free-standing Hf0.5Zr0.5O2 slab (parent phase: polar orthorhombic Pca21, orientation: (001), cation layers: 12), polar axis along c, alternating Hf and Zr planes, clean surfaces labeled by the as-cut polarization
functional: PBEsol on r²SCAN+rVV10 geometries
remark: not checked against measurements
energy of the parent bulk crystal relative to the bulk monoclinic (P21/c) phase: 55.8 meV per cation

isolated slab with 6 metal-atom layers built from bulk non-polar Pbcn ZrO2 in the (100) orientation, 1 adsorbed H2O per face per 29 Å² surface unit cell, indices based on a 5.0 × 5.6 × 5.2 Å unit cell
functional: r²SCAN+rVV10
remark: not checked against measurements
energy of the parent bulk crystal relative to the bulk monoclinic (P21/c) phase: 142.5 meV per cation

a free-standing (101) film of 5 cation layers cut from tetragonal (P42/nmc) HfO2, indexed on a 3.6 × 3.6 × 5.2 Å cell, with 1 × (3 O replaced by 2 N) on each face per 45 Å² cell
functional: PBEsol on r²SCAN+rVV10 geometries
remark: not checked against measurements
energy of the parent bulk crystal relative to the bulk monoclinic (P21/c) phase: 134.8 meV per cation